Simulation summary

| formula | functional | remark | relative total energy (P3m1 phase taken as zero) [meV/atom] |
|---|---|---|---|
| 4H-CSi | SCAN | doubtful: it includes the strain energy of another functional's geometry | -0.24 |